Relaxed structures from a DFT study of these cases:
- interstitial N in Mo2C (Pbcn)
- a neutral C vacancy in Mo2C (Pbcn)
- N trapped at a vacancy of C in Mo2C (Pbcn)
- a neutral Mo vacancy in Mo2C (Pbcn)
- N trapped at a vacancy of Mo in Mo2C (Pbcn)
- N migration by the interstitial mechanism in Mo2C (Pbcn); at rest N takes a site of C and pushes that atom out

They can include metastable forms, forms that only their symmetry keeps from distorting, and reference structures, such as a clean host or a free molecule. Many lattices were held, and may come from another functional. Learned potentials proposed many of the starting structures, and made any amorphous part.

A supercell (48 C, 95 Mo and 1 N atoms), relaxed in r2SCAN:
144
Lattice="0 -6.053 -10.4277 0 -6.053 10.4277 -14.1713 -6.053 0" pbc="T T T"
C -2.29 -6.816 -9.163
C -9.441 -9.819 -9.115
Mo -10.586 -11.381 -8.22
Mo -5.933 -8.342 -8.23
Mo -1.172 -5.365 -8.218
Mo -13.022 -12.834 -7.431
Mo -8.247 -9.827 -7.403
Mo -3.569 -6.779 -7.406
C -11.815 -11.37 -6.521
C -9.454 -8.34 -6.515
C -4.723 -8.336 -6.523
C -2.36 -5.314 -6.518
Mo -10.604 -12.848 -5.626
Mo -10.652 -9.819 -5.624
Mo -5.932 -9.816 -5.638
Mo -5.886 -6.796 -5.633
Mo -1.154 -6.794 -5.619
Mo -12.972 -14.407 -4.787
Mo -13.007 -11.365 -4.796
Mo -8.287 -11.369 -4.803
Mo -12.968 -8.338 -4.791
Mo -8.238 -8.343 -4.809
Mo -3.526 -8.333 -4.799
Mo -3.564 -5.312 -4.802
C -7.084 -12.855 -3.909
C -11.812 -12.848 -3.913
C -9.44 -9.825 -3.913
C -4.738 -9.815 -3.928
C -0.01 -9.831 -3.915
C -7.084 -6.789 -3.915
C -2.364 -6.788 -3.912
C -0.007 -3.77 -3.907
Mo -10.615 -14.368 -3.035
Mo -10.602 -11.368 -3.014
Mo -5.877 -11.37 -3.025
Mo -10.639 -8.345 -3.034
Mo -5.938 -8.342 -3.018
Mo -1.202 -8.325 -3.025
Mo -5.884 -5.307 -3.024
Mo -1.152 -5.322 -3.019
Mo -1.183 -2.309 -3
Mo -12.97 -15.926 -2.19
Mo -13.003 -12.871 -2.189
Mo -8.286 -12.841 -2.194
Mo -12.956 -9.8 -2.205
Mo -8.244 -9.82 -2.19
Mo -3.546 -9.753 -2.219
Mo -8.277 -6.795 -2.195
Mo -3.564 -6.776 -2.192
Mo -3.507 -3.737 -2.182
C -9.439 -14.382 -1.3
C -11.824 -11.362 -1.307
C -7.083 -11.361 -1.3
C -2.546 -11.347 -1.328
N -0.019 -11.33 -1.284
C -9.441 -8.346 -1.308
C -4.742 -8.319 -1.299
C -0.006 -8.342 -1.301
C -7.079 -5.303 -1.303
C -2.362 -5.298 -1.302
C -0.049 -2.234 -1.274
Mo -10.632 -15.852 -0.389
Mo -10.614 -12.847 -0.41
Mo -5.889 -12.845 -0.412
Mo -1.237 -9.861 -0.433
Mo -10.656 -9.822 -0.416
Mo -5.939 -9.812 -0.405
Mo -10.563 -6.81 -0.385
Mo -5.885 -6.783 -0.413
Mo -1.171 -6.802 -0.416
Mo -5.918 -3.754 -0.42
Mo -1.188 -3.75 -0.422
Mo -12.95 -17.392 0.384
Mo -12.994 -14.386 0.425
Mo -8.241 -14.392 0.416
Mo -13.018 -11.354 0.418
Mo -8.287 -11.362 0.416
Mo -12.96 -8.367 0.359
Mo -8.238 -8.342 0.418
Mo -3.536 -8.332 0.429
Mo -8.273 -5.307 0.42
Mo -3.566 -5.311 0.413
Mo -3.499 -2.26 0.445
Mo -3.524 -11.406 0.454
C -11.815 -12.845 1.302
C -7.09 -12.845 1.308
C -0.023 -9.858 1.302
C -9.454 -9.819 1.306
C -4.71 -9.845 1.297
C -11.832 -6.799 1.285
C -7.074 -6.797 1.307
C -2.365 -6.794 1.31
C -4.707 -3.746 1.296
C -0.01 -3.743 1.305
Mo -10.653 -14.392 2.194
Mo -10.611 -11.366 2.195
Mo -5.89 -11.365 2.195
Mo -10.645 -8.334 2.198
Mo -5.923 -8.349 2.194
Mo -1.2 -8.349 2.183
Mo -5.884 -5.303 2.188
Mo -1.158 -5.319 2.194
Mo -1.236 -2.293 2.217
Mo -12.972 -15.877 3.01
Mo -13.014 -12.856 3.015
Mo -8.29 -12.85 3.026
Mo -12.986 -9.824 3.029
Mo -8.246 -9.823 3.021
Mo -3.523 -9.812 3.021
Mo -8.279 -6.801 3.018
Mo -3.563 -6.792 3.026
Mo -3.507 -3.747 3.013
C -11.812 -11.37 3.909
C -7.082 -11.365 3.905
C -14.161 -8.332 3.912
C -9.449 -8.341 3.91
C -4.721 -8.341 3.91
C 0 -8.34 3.912
C -7.08 -5.315 3.909
C -2.364 -5.309 3.908
Mo -10.617 -12.852 4.804
Mo -10.651 -9.82 4.802
Mo -5.921 -9.823 4.804
Mo -1.203 -9.818 4.797
Mo -5.886 -6.795 4.801
Mo -1.154 -6.783 4.811
Mo -1.204 -3.764 4.8
Mo -13.017 -11.372 5.616
Mo -8.274 -11.361 5.624
Mo -8.242 -8.338 5.623
Mo -3.514 -8.335 5.632
Mo -3.575 -5.32 5.621
C -11.829 -12.857 6.536
C -9.443 -9.818 6.515
C -4.711 -9.817 6.525
C -2.343 -6.797 6.535
Mo -10.564 -11.379 7.373
Mo -5.934 -8.353 7.414
Mo -1.203 -5.3 7.466
Mo -8.239 -9.814 8.238
Mo -3.64 -6.726 8.195
Mo -13.032 -12.841 8.273
C -11.652 -11.38 9.114
C -4.696 -8.309 9.134

A supercell (48 C, 95 Mo and 1 N atoms), relaxed in r2SCAN:
144
Lattice="0 -6.053 -10.4277 0 -6.053 10.4277 -14.1713 -6.053 0" pbc="T T T"
Mo -12.958 -11.41 -9.965
C -9.446 -9.811 -9.131
C -2.533 -6.804 -9.101
N -0.013 -6.806 -9.112
Mo -1.227 -5.368 -8.262
Mo -10.575 -11.345 -8.219
Mo -5.944 -8.345 -8.229
Mo -12.97 -12.862 -7.434
Mo -8.244 -9.818 -7.407
Mo -3.633 -6.761 -7.366
C -11.811 -11.368 -6.513
C -9.457 -8.338 -6.516
C -4.731 -8.349 -6.512
C -2.378 -5.306 -6.509
Mo -10.573 -12.828 -5.608
Mo -10.655 -9.815 -5.621
Mo -5.93 -9.82 -5.624
Mo -5.904 -6.804 -5.623
Mo -1.155 -6.787 -5.62
Mo -12.968 -14.394 -4.806
Mo -13.022 -11.383 -4.816
Mo -8.289 -11.364 -4.801
Mo -12.971 -8.339 -4.798
Mo -8.251 -8.334 -4.801
Mo -3.522 -8.341 -4.796
Mo -3.563 -5.31 -4.788
C -14.164 -15.876 -3.908
C -11.81 -12.845 -3.912
C -7.083 -12.848 -3.908
C -9.448 -9.819 -3.908
C -4.726 -9.823 -3.915
C -7.086 -6.791 -3.905
C -2.364 -6.791 -3.909
C -0.008 -3.77 -3.918
Mo -10.649 -14.394 -3.018
Mo -10.605 -11.362 -3.02
Mo -5.867 -11.372 -3.018
Mo -10.654 -8.336 -3.021
Mo -5.929 -8.34 -3.019
Mo -1.194 -8.327 -3.032
Mo -5.887 -5.303 -3.027
Mo -1.147 -5.322 -3.019
Mo -1.185 -2.312 -3.013
Mo -12.978 -15.894 -2.182
Mo -13.005 -12.848 -2.187
Mo -8.286 -12.843 -2.196
Mo -12.968 -9.799 -2.189
Mo -8.244 -9.821 -2.196
Mo -3.519 -9.792 -2.206
Mo -8.274 -6.797 -2.19
Mo -3.56 -6.785 -2.191
Mo -3.509 -3.74 -2.188
C -14.167 -14.392 -1.304
C -9.44 -14.384 -1.308
C -11.815 -11.36 -1.306
C -7.081 -11.363 -1.304
C -2.318 -11.41 -1.301
C -9.44 -8.344 -1.308
C -4.729 -8.332 -1.307
C -7.08 -5.306 -1.305
C -2.361 -5.304 -1.31
C -0.078 -2.222 -1.295
Mo -10.634 -15.863 -0.432
Mo -5.892 -12.853 -0.418
Mo -10.608 -12.843 -0.411
Mo -10.634 -9.832 -0.427
Mo -5.931 -9.814 -0.409
Mo -1.237 -9.812 -0.433
Mo -10.562 -6.784 -0.445
Mo -5.886 -6.788 -0.417
Mo -1.165 -6.801 -0.424
Mo -5.925 -3.758 -0.424
Mo -1.188 -3.762 -0.424
Mo -13.003 -8.297 0.341
Mo -12.976 -14.419 0.405
Mo -8.245 -14.39 0.413
Mo -13.012 -11.354 0.409
Mo -8.28 -11.366 0.413
Mo -3.533 -11.364 0.375
Mo -8.234 -8.345 0.414
Mo -3.519 -8.341 0.411
Mo -8.277 -5.306 0.413
Mo -3.559 -5.314 0.409
Mo -3.511 -2.298 0.429
C -11.824 -12.85 1.291
C -7.088 -12.847 1.307
C -0.029 -9.862 1.281
C -9.441 -9.832 1.303
C -4.711 -9.835 1.292
C -11.653 -6.819 1.295
C -7.078 -6.794 1.301
C -2.358 -6.799 1.307
C -4.712 -3.755 1.292
C -0.003 -3.744 1.294
Mo -10.651 -14.388 2.188
Mo -10.613 -11.367 2.194
Mo -5.893 -11.363 2.2
Mo -10.629 -8.376 2.211
Mo -1.207 -8.362 2.188
Mo -5.924 -8.345 2.186
Mo -5.888 -5.303 2.186
Mo -1.165 -5.302 2.192
Mo -1.212 -2.221 2.173
Mo -12.97 -15.879 3.003
Mo -13.017 -12.848 3.018
Mo -8.291 -12.849 3.026
Mo -12.995 -9.842 3.028
Mo -8.241 -9.825 3.023
Mo -3.546 -9.81 3.03
Mo -8.271 -6.803 3.021
Mo -3.57 -6.78 3.014
Mo -3.531 -3.772 3.026
C -14.163 -14.392 3.899
C -11.809 -11.371 3.912
C -7.082 -11.367 3.915
C -14.168 -8.334 3.915
C -9.444 -8.342 3.915
C -4.731 -8.33 3.911
C -7.083 -5.312 3.908
C -2.361 -5.312 3.908
Mo -10.618 -12.852 4.81
Mo -10.646 -9.824 4.801
Mo -5.934 -9.813 4.811
Mo -1.203 -9.824 4.773
Mo -5.887 -6.791 4.8
Mo -1.16 -6.8 4.794
Mo -1.2 -3.764 4.804
Mo -13.016 -11.363 5.62
Mo -8.288 -11.361 5.633
Mo -8.237 -8.339 5.631
Mo -3.514 -8.338 5.623
Mo -3.549 -5.311 5.637
C -11.835 -12.846 6.538
C -9.451 -9.819 6.519
C -4.715 -9.809 6.523
C -2.348 -6.809 6.535
Mo -10.619 -11.358 7.407
Mo -5.929 -8.34 7.418
Mo -1.185 -5.307 7.418
Mo -13.051 -12.851 8.239
Mo -8.236 -9.814 8.228
Mo -3.599 -6.709 8.221
C -11.821 -11.373 9.137
C -4.69 -8.307 9.129

A supercell (48 C, 95 Mo and 1 N atoms), relaxed in r2SCAN:
144
Lattice="0 -6.053 -10.4277 0 -6.053 10.4277 -14.1713 -6.053 0" pbc="T T T"
C -9.445 -9.821 -9.117
N -2.321 -6.823 -9.129
Mo -10.583 -11.384 -8.222
Mo -5.934 -8.338 -8.231
Mo -1.184 -5.346 -8.241
Mo -13.016 -12.836 -7.434
Mo -8.245 -9.825 -7.406
Mo -3.552 -6.8 -7.415
C -11.814 -11.372 -6.523
C -9.454 -8.341 -6.516
C -4.722 -8.331 -6.524
C -2.353 -5.316 -6.521
Mo -10.606 -12.849 -5.628
Mo -10.652 -9.821 -5.626
Mo -5.927 -9.817 -5.636
Mo -5.891 -6.798 -5.63
Mo -1.152 -6.791 -5.617
Mo -12.975 -14.396 -4.796
Mo -13.006 -11.365 -4.794
Mo -8.283 -11.367 -4.802
Mo -12.965 -8.338 -4.793
Mo -8.239 -8.342 -4.809
Mo -3.526 -8.335 -4.801
Mo -3.569 -5.318 -4.815
C -7.083 -12.856 -3.908
C -11.81 -12.849 -3.911
C -9.441 -9.826 -3.913
C -4.729 -9.815 -3.921
C -0.003 -9.823 -3.917
C -7.086 -6.79 -3.912
C -2.367 -6.787 -3.916
C -0.007 -3.771 -3.91
Mo -10.623 -14.374 -3.031
Mo -10.601 -11.37 -3.014
Mo -5.878 -11.367 -3.026
Mo -10.638 -8.346 -3.037
Mo -5.934 -8.341 -3.017
Mo -1.203 -8.326 -3.026
Mo -5.881 -5.311 -3.022
Mo -1.154 -5.321 -3.022
Mo -1.181 -2.312 -3.004
Mo -12.981 -15.911 -2.189
Mo -13.008 -12.854 -2.192
Mo -8.286 -12.844 -2.194
Mo -12.957 -9.806 -2.208
Mo -8.244 -9.82 -2.191
Mo -3.536 -9.779 -2.204
Mo -8.28 -6.795 -2.195
Mo -3.561 -6.782 -2.191
Mo -3.509 -3.74 -2.182
C -9.44 -14.383 -1.301
C -11.82 -11.361 -1.305
C -7.081 -11.362 -1.301
C -2.519 -11.382 -1.31
C -0.056 -11.379 -1.261
C -9.444 -8.345 -1.309
C -4.737 -8.325 -1.301
C -0.003 -8.334 -1.304
C -7.08 -5.303 -1.304
C -2.365 -5.299 -1.305
C -0.051 -2.248 -1.276
Mo -10.639 -15.851 -0.394
Mo -10.614 -12.845 -0.41
Mo -5.894 -12.846 -0.412
Mo -1.204 -9.876 -0.438
Mo -10.654 -9.821 -0.415
Mo -5.933 -9.816 -0.405
Mo -10.578 -6.808 -0.389
Mo -5.884 -6.787 -0.416
Mo -1.169 -6.79 -0.415
Mo -5.919 -3.753 -0.419
Mo -1.187 -3.755 -0.422
Mo -12.963 -17.377 0.39
Mo -12.99 -14.383 0.427
Mo -8.243 -14.392 0.416
Mo -8.287 -11.36 0.415
Mo -13.017 -11.349 0.419
Mo -12.966 -8.363 0.359
Mo -8.24 -8.341 0.416
Mo -3.54 -8.332 0.427
Mo -8.271 -5.305 0.419
Mo -3.565 -5.308 0.413
Mo -3.497 -2.257 0.444
Mo -3.514 -11.397 0.465
C -11.814 -12.843 1.303
C -7.093 -12.844 1.307
C -9.453 -9.818 1.306
C -4.706 -9.849 1.294
C -0.024 -9.844 1.314
C -11.829 -6.803 1.286
C -7.073 -6.795 1.305
C -2.364 -6.793 1.307
C -4.7 -3.737 1.29
C -0.014 -3.741 1.308
Mo -10.652 -14.394 2.194
Mo -10.612 -11.366 2.196
Mo -5.895 -11.365 2.196
Mo -10.646 -8.338 2.2
Mo -5.92 -8.347 2.188
Mo -1.206 -8.348 2.196
Mo -5.884 -5.298 2.186
Mo -1.161 -5.315 2.194
Mo -1.23 -2.289 2.213
Mo -12.978 -15.877 3.021
Mo -13.014 -12.854 3.015
Mo -8.291 -12.851 3.027
Mo -12.985 -9.82 3.026
Mo -8.246 -9.822 3.019
Mo -3.521 -9.811 3.023
Mo -8.279 -6.798 3.016
Mo -3.564 -6.793 3.024
Mo -3.512 -3.752 3.017
C -11.816 -11.369 3.909
C -7.083 -11.366 3.905
C -14.168 -8.332 3.903
C -9.449 -8.341 3.911
C -4.726 -8.34 3.909
C 0.001 -8.337 3.912
C -7.08 -5.314 3.908
C -2.367 -5.31 3.909
Mo -10.617 -12.851 4.803
Mo -10.653 -9.819 4.801
Mo -5.923 -9.823 4.804
Mo -1.198 -9.826 4.791
Mo -5.886 -6.794 4.801
Mo -1.159 -6.788 4.806
Mo -1.203 -3.763 4.792
Mo -13.022 -11.376 5.618
Mo -8.278 -11.361 5.625
Mo -8.244 -8.338 5.626
Mo -3.517 -8.343 5.627
Mo -3.575 -5.323 5.625
C -11.829 -12.855 6.532
C -9.445 -9.82 6.515
C -4.712 -9.82 6.523
C -2.348 -6.81 6.529
Mo -10.575 -11.378 7.375
Mo -5.934 -8.355 7.416
Mo -1.209 -5.292 7.441
Mo -8.238 -9.814 8.235
Mo -3.633 -6.732 8.196
Mo -13.036 -12.852 8.282
C -11.666 -11.375 9.115
C -4.691 -8.31 9.14
